Cu4NiRu (P4/mmm, no. 123); r²SCAN; calculated band gap: 0.0 eV